First-principles data

| Compound | System | Theory | Remark | La···O separation of the attacked centre and the leaving atom [Å] | Distance between the attacked La and the O of the molecule [Å] | Internuclear distance r from the transferred H to the O of the attacking molecule [Å] | Distance between the leaving O and the transferred H [Å] |
|---|---|---|---|---|---|---|---|
| La₂Si₂O₇ (amorphous) | reaction La-O + H2O → La-OH + H-O of one molecule with one La-O bond, at one 2.51 Å bond picked as typical, with the attacked La bonded to 7 O, and the leaving O to 1 Si and 2 La at angles of 97° and 136° to the bond, with the molecule beside it, before it reacts | r2SCAN+rVV10 | a learned potential made the glass; other bonds change too | 4.08 | 2.40 | 1.08 | 1.34 |